Simulation summary

With HSE06+D3, we obtain for AlGa<sub>2</sub>Hg<sub>2</sub>InS<sub>8</sub> (space group P-4, no. 81) a calculated band gap of 2.72 eV. Calculations on Cu<sub>2</sub>S<sub>6</sub>Ta<sub>3</sub> (space group P6<sub>3</sub>/mmc, no. 194) with r2SCAN meta-GGA yield a calculated band gap of 0.00 eV. With HSE06 hybrid DFT, we obtain for Ca<sub>2</sub>KO<sub>10</sub>Ta<sub>3</sub> (space group P2<sub>1</sub>, no. 4) a calculated band gap of 4.19 eV. Calculations on Na<sub>3</sub>O<sub>8</sub>ScV<sub>2</sub> (space group Pnnm, no. 58) with GW (G0W0 from r²SCAN) yield a calculated band gap of 5.85 eV. With HSE06 hybrid DFT, we obtain for Al<sub>2</sub>I<sub>8</sub>MgSb<sub>4</sub> (space group P-3m1, no. 164) a calculated band gap of 1.23 eV. Calculations on Hf<sub>31</sub>O<sub>64</sub>Ru (space group Cm, no. 8) with HSE06 hybrid DFT yield a calculated band gap of 2.39 eV. Calculations on Al<sub>2</sub>Ba<sub>2</sub>La<sub>8</sub>O<sub>3</sub>Sb<sub>2</sub> (space group P4/mmm, no. 123) with r²SCAN+rVV10 yield a calculated band gap of 0.00 eV. With an optimally tuned hybrid with spin-orbit coupling, we obtain for CuN<sub>16</sub>Na<sub>15</sub>O<sub>16</sub>Si<sub>16</sub> (space group P1, no. 1) a calculated band gap of 6.69 eV.